Calculated properties

Within DFT-r2SCAN, a Se dopant on a P site (Se_P) in CsNaCuP (space group No. 11) (sublattice concentration 1/8) (remark: doubtful) is found to have a substitution energy E_sub of -0.43 eV. Bi substituting for Sn (site 2 of 4) in TaSn4S6Se4 (space group P3m1) (1 in 12) was studied in r2SCAN+D3(BJ), where its substitution energy E_sub equals 1.37 eV. Within PET-OMat-S (machine-learned potential), an I dopant on a Te site (I_Te) (5-fold site) in Ge₂SbTe₄ (space group No. 2) (sublattice concentration 1/20) is found to have a substitution energy E_sub of -0.71 eV. Within r2SCAN+rVV10, a Pb dopant on an Al site (Pb_Al) in Heusler TiCo₂Al (sublattice concentration 1/8) is found to have a substitution energy E_sub of 2.35 eV. A Cu dopant on a Zn site (Cu_Zn) in Y₃Zn (space group No. 123) (sublattice concentration 1/8) was studied in DFT-PBEsol, where its substitution energy E_sub equals 0.34 eV. Within mBEEF, Lu substituting for Sc (8-fold site) in Sc3PtNi2 (space group P4/mmm) (1 in 12) (remark: doubtful: it includes the strain energy of another functional's geometry) is found to have a substitution energy E_sub of 0.10 eV. An As dopant on a N site (As_N) in Zr₂N (space group No. 141) (sublattice concentration 1/10) was studied in DFT-r2SCAN, where its substitution energy E_sub equals 3.83 eV. Ca substituting for Ti in TiCr2 (space group Fd-3m) (1 in 8) was studied in DFT-HSE06, where its substitution energy E_sub equals 4.92 eV. Within DFT-r2SCAN, a Ta dopant on a Ge site (Ta_Ge) in CuAl2-type FeGe₂ (sublattice concentration 1/16) is found to have a substitution energy E_sub of -0.19 eV. A Sb dopant on a Re site (Sb_Re) in SrReO₃ (space group No. 12) (sublattice concentration 1/6) was studied in DFT-HSE06 (remark: doubtful), where its substitution energy E_sub equals 2.00 eV. A P dopant on an As site (P_As) in La₄GeAs₂ (space group No. 122) (sublattice concentration 1/8) was studied in DFT-PBEsol, where its substitution energy E_sub equals -0.04 eV. A Cd dopant on an Ag site (Cd_Ag) in MgAg₂In (space group No. 225) (sublattice concentration 1/16) was studied in DFT-PBEsol, where its substitution energy E_sub equals 0.57 eV.